Simulation summary

Q: What does G0W0@r2SCAN give for tetragonal pentamolybdenum trisilicide?
A: The G0W0 quasiparticle lifetime of electrons 2 eV above the Fermi level is 5.9 fs, the inelastic mean free path (IMFP) of 2 eV electrons from G₀W₀ is 1.6 nm, the inelastic mean free path (IMFP) of 5 eV electrons from G₀W₀ is 0.6 nm, the hot-hole lifetime at 2 eV (G0W0) is 7.5 fs and the G0W0 hole inelastic mean free path at 2 eV is 1.7 nm.